At the PET-MAD-S 1.6 (machine-learned potential) level, the Nb2HfN (100) surface (space group P4/nmm) (film 4.9 angstroms in thickness) shows a surface energy of 2.68 J/m2.
At the DFT (r2SCAN) level, the GaY6Te5 (010) surface (space group C2/m) (film 12.8 angstroms in thickness) shows a surface energy of 0.69 J/m2.
According to MACE-MPA-0 (machine-learned potential), the VYN2 (11-20) surface (space group P63/mmc) (film 7.7 angstroms in thickness) has a surface energy of 1.22 J/m2.
According to WC, the Cu3Ag2Co (11-20) surface (space group P-3m1) (film 8.0 angstroms in thickness) (remark: doubtful: it includes the strain energy of another functional's geometry) has a surface energy of 1.38 J/m2.
At the vdW-DF2 level, the (10-10) surface of Sc2Rh3Ga (space group P-3m1) (7.6 Å film) (remark: doubtful: it includes the strain energy of another functional's geometry) shows a surface energy of 1.50 J/m2.
At the hybrid DFT (HSE06) level, the InIr2Mg (110) surface (space group Fm-3m) (film 8.9 angstroms in thickness) (remark: doubtful: it includes the strain energy of another functional's geometry) shows a surface energy of 1.90 J/m2.
According to vdW-DF3-opt2, the (010) surface of Sc2Ru3Al (space group Cmmm) (13.1 Å film) has a surface energy of 2.12 J/m2.
At the PET-OMat-S (machine-learned potential) level, the MnSrSb2 (100) surface (space group P4/nmm) (film 4.4 angstroms in thickness) (remark: not the ground state) shows a surface energy of 0.49 J/m2.
According to DFT (r2SCAN), the AlPd2Y2 (101) surface (space group P4/mbm) (film 11.7 angstroms in thickness) has a surface energy of 1.30 J/m2.
At the DFT (PBEsol) level, the Al12Co (001) surface (space group Im-3) (film 11.1 angstroms in thickness) shows a surface energy of 1.13 J/m2.
According to DFT (r2SCAN), the CoCr8 (110) surface (space group I4/mmm) (film 11.9 angstroms in thickness) (remark: doubtful) has a surface energy of 2.74 J/m2.
According to DFT (PBEsol), the Ni3CaSr (11-20) surface (space group P3m1) (film 6.0 angstroms in thickness) has a surface energy of 1.10 J/m2.